Computed values

the gas-phase dissociation GeHI3 → GeHI2 + I by B2GP-PLYP-D3(BJ)//ωB97X-D3(BJ) (remark: not checked against measurements) => bond cleavage energy at 0 K 2.56 eV
the gas-phase reaction MoOBr4 + NH3 → MoOBr3(NH2) + HBr by CCSD(T)//ωB97M-V (remark: not checked against measurements; the barrier from the reactants' complex may be much higher) => enthalpy of activation at 298 K (one step, relative to separated reactants) 47.8 kJ mol⁻¹
polar orthorhombic (Pca21) Hf₀.₅Zr₀.₅O₂ with Nd on 12.5% of the cation sites and compensating vacancies on 3.12% of the O sites, 0 GPa, one Hf₁₄Zr₁₄Nd₄O₆₂ quasirandom supercell, lowest of the unconstrained ferroelectric switching paths found, 32 formula units by DFT-r2SCAN (remark: not checked against measurements) => ferroelectric switching energy barrier 63.2 meV per formula unit
Si(100)-(2×1), with one H on each dimer atom versus amorphous SiO2 with 4.1 OH per nm², initial uptake of SiH2I2 with no inhibitor, precursor at 10 Pa by transition-state theory on HSE06-D3(BJ)//r²SCAN+rVV10 (no better than guessing on published processes) (remark: r2SCAN+rVV10 missed its lab check on sticking probabilities; first steps on ideal surfaces, not a film's selectivity; one patch of a glass that a learned potential made; the limits are for a further step that takes 1 s or no time; the slab has a lower form; this approach missed its lab check on selectivity; uptake on H-terminated Si is rough) => lower limit of log₁₀[r_uptake(H-terminated Si)/r_uptake(SiO₂)] at 250 °C -7.1, lower limit of log₁₀[r_uptake(H-terminated Si)/r_uptake(SiO₂)] at 400 °C -5.3, lower limit of log₁₀[r_uptake(H-terminated Si)/r_uptake(SiO₂)] at 550 °C -4.1, upper limit on the base-10 logarithm of the ratio of precursor uptake rates on hydrogen-passivated silicon versus SiO₂ at 250 °C -5.2, upper limit on the base-10 logarithm of the ratio of precursor uptake rates on hydrogen-passivated silicon versus SiO₂ at 400 °C -3.8, upper limit on the base-10 logarithm of the ratio of precursor uptake rates on hydrogen-passivated silicon versus SiO₂ at 550 °C -2.8
gas-phase dissociative ionization e⁻ + InMe2(GeH3) → InMe2 + GeH3⁺ + 2 e⁻ by CCSD(T)//ωB97X-D3(BJ) (remark: not checked against measurements) => thermochemical reaction threshold ΔE(0 K) 10.62 eV
gas-phase reaction HfCp2Cl2 + SiH(NH2)3 → HfHCpCl2 + Si(NH2)3(cyclo[CHCHCHCHCH]), second reactant: a molecular model of a hydride on nitride; surface modeled: silicon nitride by r²SCAN-D4//ωB97X-D3(BJ) (remark: not checked against measurements) => heat of reaction ΔH at 298 K 141.6 kJ mol⁻¹
Si(110), with one H on each top Si atom, recoil ejection of SiH from the surface, kick 50° from the outward normal at a random open azimuth to the group SiH as a whole, which has 3 Si-Si bonds to the surface and whose Si lies 1.22 Å below the highest atom, 1.25 nm² cell at 0 K by PBEsol on r²SCAN geometries (remark: the same calculation in r2SCAN missed its lab check on differences between elements' cohesive energies) => energy required to fully detach neutral SiH without re-optimisation of either fragment 7.33 eV
vacant N site near the interface of Si₃N₄ on both polar faces of Al₀.₂₅Ga₀.₇₅N, depth 5.3 Å in a-Si₃N₄ from interface 2 with the N face (0001̄) of Al₀.₂₅Ga₀.₇₅N, site with 3 Si neighbours by DFT-HSE06 (remark: one site in one model; a metastable level; includes a wider rearrangement of the stack; this method missed its lab check; includes rebonding) => vertical CTL from q = +2 to q = +1 with respect to the Al₀.₂₅Ga₀.₇₅N VBM 4.05 eV, relaxation energy after the vertical transition from charge +2 to +1 2.23 eV, vertical CTL from q = +1 to q = +2 with respect to the Al₀.₂₅Ga₀.₇₅N VBM 0.54 eV, relaxation energy after the vertical transition from charge +1 to +2 1.29 eV, mass-weighted displacement ΔQ between charge states +2 and +1 7.5 amu^½ Å
adsorbate-free Cu(111), C atom (bonded to 3 H and S) of intact adsorbed MeSO3H, coverage = 1.14/nm2 by r²SCAN+rVV10 => C–H bond length 1.09 Å, C–S bond length 1.76 Å, height h above the top non-H atom of the adsorbate-free slab 3.5 Å
indium-doped tetragonal HfO₂ (space group P42/nmc) with In on 6.25% of its cation sites and compensating vacancies on 1.56% of its O sites, epitaxial constraint: polar phase (111), biaxial strain -2%, orientation of lowest energy for this phase, 1 SQS, Hf₃₀In₂O₆₃ by r²SCAN+rVV10 (remark: not checked against measurements; the tetragonal cell is distorted, and is tetragonal only on average) => one third of the trace of the optical dielectric tensor 4.60
free-standing ZrO₂ slab (parent phase: polar orthorhombic Pca21, orientation: (101), cation layers: 8), polar axis along c, 3 H₂O adsorbed on each surface per 37 Å² cell by r²SCAN+rVV10 (remark: the same calculation in HSE06 missed its lab check; it may have no barrier to the lower form; sensitive to the arrangement of H; only metastable; the k-mesh can miss a band edge) => depth of the bulk valence band maximum below the vacuum level of the positive polar face 5.14 eV, ionisation potential from the bulk valence band maximum at the negatively polarised face 7.62 eV
H_O in a-InGaZnO₄ (cooling rate 270 K/ps), H sitting 1.51 Å from the Ga it is bonded to, first O neighbour of H at 2.24 Å, defect in the -1 charge state by DFT-r2SCAN (remark: a learned potential made the glass; this method's wavenumbers just missed their lab check) => highest H vibrational frequency in the harmonic approximation 2177 1/cm, net atomic charge of H from Bader analysis -0.32 e
amorphous In-Ga-Zn-O (In:Ga:Zn = 3:1:2), Ga atom (neighbours O at 1.89, 1.90, 1.91 and 1.96 Å; H at 1.68 Å; nearest metal Zn at 3.04 Å; 1.68 Å from the defect) at interstitial H (charge -1; as H on metal; nearest metals Ga at 1.7 Å, In at 1.9 Å, Zn at 2.2 Å, Ga at 3.0 Å and In at 3.4 Å) by DFT-r2SCAN (remark: not checked against measurements; a learned potential made the glass; the structure isn't a minimum in HSE06; usually not the lowest form at this charge; without the cell's charged background, about 0.2 eV higher per unit of positive charge; with the core hole its sign may differ) => initial-state contribution to the Ga 1s binding energy shift from the average over Ga atoms in the defect-free film 0.22 eV, Ga 1s binding energy shift in the initial-state approximation, relative to the same atom without the defect -0.12 eV
bare (0001)-oriented β-Si₃N₄ surface, surface N atom (bonded to 3 Si, and to Hf of the adsorbate; 1.7 Å below the adsorbate-free surface's top heavy atom; one of 6 alike) beside the adsorbed product of the step HfCl3* → HfCl2* + Cl* (earlier: HfCl4 dissociates at its bond to Cl), coverage = 0.67/nm2 by r²SCAN+rVV10 (remark: the surface is metastable, as it has a lower form; the product may have lower forms) => shortest N–Si bond 1.75 Å, maximum bond distance r_max(N–Si) 1.82 Å, nitrogen–hafnium bond distance to the adsorbate 2.43 Å
gas-phase dissociation SiMe2(SiH3) → SiMe2 + SiH3 by ωB97M-V//ωB97X-D3(BJ) (remark: not checked against measurements) => bond cleavage energy at 0 K 2.15 eV
(101) surface of α-cristobalite SiO₂ with a single-silanol density of 4.9 nm⁻², Cl atom (in Cl3H2HfO3Si; bonded to Si; one of 3 alike) of the adsorbed product of the step Hf-O-H* + SiCl4 → Hf-O-SiCl3* + HCl (earlier: HfCl4 binds at O-H and loses Cl as HCl, then H2O replaces the grafted group's Cl with OH, releasing HCl (three times)), coverage = 0.61/nm2 by HSE06 ΔSCF on r²SCAN+rVV10 geometries (remark: its lab check passed, but had no case like this; the product may have lower forms) => Cl 2p3/2 XPS binding energy referred to the vacuum level of the surface before adsorption and calibrated to a single measured peak 205.67 eV
neutral Cu atom interacting with a neutral Y atom in vacuum, lowest electronic state identified by scalar-relativistic r²SCAN => energy of the HOMO with the atoms 0.6 Å apart -3.25 eV, energy of the HOMO with the atoms 0.7 Å apart -3.55 eV, energy of the HOMO with the atoms 0.8 Å apart -3.51 eV, energy of the HOMO with the atoms 0.9 Å apart -3.57 eV, energy of the HOMO with the atoms 1 Å apart -3.64 eV, energy of the HOMO with the atoms 1.1 Å apart -3.69 eV
reaction RhCp(CO)2* → RhCp(CO)* + CO* on Rh(111) precovered with 3.8 NH per nm², A = 1.57 nm² by harmonic transition-state theory on optB88-vdW//rev-vdW-DF2 (remark: the same calculation in rev-vdW-DF2 missed its lab check on clean surfaces' barriers; may be too fast, as any rise to the separated fragments isn't counted) => log10(k1/s⁻¹), forward step, T = 200 °C 9.7, log10(k1/s⁻¹), forward step, T = 300 °C 10.2, log10(k1/s⁻¹), forward step, T = 400 °C 10.6, decadic logarithm of the reactive sticking coefficient at 300 °C in the absence of blocking by the layer 0.0
AlN, vacancy-mediated Sc diffusion on the Al sublattice, path: the lowest for long-range travel within one plane, charge -3 by DFT-r2SCAN (remark: a rival form or path lies close; not checked against measurements) => pressure derivative of the migration barrier, dE_m/dP -0.8 Å3, slope of migration energy vs. tensile biaxial strain in the (001) plane 175 meV/%, (∂Em/∂ε)_min over orientations, uniaxial stress along [100], tension positive 4 meV/%, max. dE_m/dε over orientations (uniaxial stress ∥ [100], tensile ε > 0) 166 meV/%
GaAs in F-43m, in shear on (110) along [1-10], other stresses relaxed by DFT-PBEsol (remark: the same calculation in r2SCAN missed its lab check; another distortion may set in much earlier) => theoretical strength in shear τth (first local maximum of the Cauchy stress) 5.66 GPa
gas-phase ion-pair formation e⁻ + Sn(NHMe)(NEtMe) → Sn(NHMe)⁻ + NEtMe⁺ (rearranged) + e⁻ by r²SCAN-D4//ωB97X-D3(BJ) (remark: not checked against measurements) => thermochemical reaction threshold ΔE(0 K) 7.12 eV
neutral loss of CO on electron ionization of gaseous MnI(CO)₅ (products: MnI(CO)₄⁺ + CO + 2 e⁻) by PBE0-D3(BJ)//ωB97X-D3(BJ) (remark: not checked against measurements; a ground state's spin is unsure) => thermochemical reaction threshold ΔE(0 K) 9.35 eV
wurtzite ZnO in P63mc, Li on Zn's site next to interstitial H, charge 0, C3v symmetry, local vibrational mode: the 5th highest of 5, 2-fold degenerate, in a phonon gap by DFT-r2SCAN => fractional contribution to the kinetic energy of the mode from one oxygen atom located 1.88 Å from the defect lithium 0.14, kinetic energy distribution (KED) fraction for the more strongly contributing of 2 O atoms located 1.87 Å from the defect Li 0.13, mode kinetic energy fraction on O at 1.87 Å from the defect Li atom (lower value of 2 such neighbors) 0.12, fraction of the mode's kinetic energy localized on the defect's Li atom 0.08, fraction of the mode's kinetic energy on a Zn atom 2.61 Å from the defect's Li atom (larger fraction of 2 such atoms) 0.07, kinetic energy distribution (KED) fraction for one zinc atom 2.60 Å from the defect's lithium 0.06
one Ir atom on free-standing graphene with a 21.8° tilt boundary of pentagons and heptagons, where it lands by r²SCAN+rVV10 => atoms-in-molecules (AIM) charge on Ir 0.15 e, shortest Ir-C distance 2.00 Å
amorphous In-Ga-Zn-O (In:Ga:Zn = 2:1:1), Ga atom (bonded to 4 O; 3.79 Å from the defect) at interstitial H (charge -1; as a hydroxyl; nearest metals In at 2.5 Å, Zn at 2.6 Å, Ga at 2.6 Å, In at 2.6 Å and In at 3.0 Å) by DFT-r2SCAN (remark: such values missed their lab check; a learned potential made the glass; it may ionize in a larger cell; metals trap two of the electrons, and in HSE06 such forms are almost never as stable as charge +1; includes a lasting rearrangement of the glass) => NQCC C_Q for Ga-71 7.8 MHz, quadrupole asymmetry parameter η 0.43
the reaction CH3Cl* → CH3* + Cl* on Si-terminated HfSi(210) (axes b < c < a) by optB88-vdW//rev-vdW-DF2 (remark: the same calculation in rev-vdW-DF2 missed its lab check) => activation barrier relative to the adsorbed reactant 0.65 eV, ETS relative to the gas-phase reactant -0.18 eV
gas-phase addition pathway from MoO₂F₂ + H₂O to MoO(OH)₂F₂ by ωB97M-V//ωB97X-D3(BJ) => Eckart κ(T) for the highest transition state at T = 100 °C 5.3, Eckart κ(T) for the highest transition state at T = 200 °C 2.6, Eckart κ(T) for the highest transition state at T = 300 °C 1.9, Eckart κ(T) for the highest transition state at T = 400 °C 1.6
211 MAX phase AlCTa₂, structure optimized with r2SCAN by LAK + Boltzmann transport with a constant relaxation time (remark: the same calculation in r2SCAN missed its lab check on Hall coefficients for a constant mean free path; so anisotropic that a polycrystal's value can lie far from the mean) => initial slope dρ_H/dB of the ordinary Hall resistivity for B ∥ a at 295 K (negative if electron-like) -4.70 ×10⁻¹⁰ m³/C, ordinary part of the weak-field Hall coefficient at 295 K for H//c (RH < 0 if electron-like) -0.455 ×10⁻¹⁰ m³/C, ordinary RH at 295 K (low-field limit, directional average, negative if electron-like) -3.29 ×10⁻¹⁰ m³/C
fluorite-type NiSi₂, Cu_Ni center by DFT-PBEsol (remark: not checked against measurements) => ΔE^f (hydrostatic, ΔV/V0 = -1.5%) 74 meV, ΔE^f (hydrostatic, ΔV/V0 = +1.5%) -73 meV, formation energy shift under -2% in-plane biaxial strain on (001) 24 meV, formation energy shift under +2% in-plane biaxial strain on (001) -85 meV, strain-induced shift in formation energy, uniaxial stress along [100], ε = -1% 4 meV, strain-induced shift in formation energy, uniaxial stress along [100], ε = +1% -13 meV
gas-phase electron-impact dissociative ionization e + CoOI → CoI⁺ + O + 2e by r²SCAN-D4//ωB97X-D3(BJ) (remark: not checked against measurements; an electronic state is unsure) => thermochemical reaction threshold ΔE(0 K) 12.83 eV
Si-Si bond breaking by H2O with the aid of F⁻(aq) for silicon modeled as a Si(SiH₃)F₂-SiH₃ cluster, plus 3 explicit H2O, etchant conc. 1 M, proceeding associatively on a path other than the lowest found by LC-ωPBE-D3(BJ)/SMD//B3LYP-D4 (remark: this method missed its lab check) => Gibbs energy of activation at 25 °C taken as the largest increase from the reactants or any preceding minimum 83.3 kJ mol⁻¹
Ru(chd)(CO)3 adsorbed on Ru(10-15), chd: 1,3-cyclohexadiene by RPBE//rev-vdW-DF2 (remark: the same calculation in rev-vdW-DF2 missed its lab check on binding energies; some starts fell apart, so it may be short-lived) => G_ads (harmonic), 10 Pa, 200 °C 0.26 eV, G_ads (harmonic), 10 Pa, 300 °C 0.61 eV, G_ads (harmonic), 10 Pa, 400 °C 0.95 eV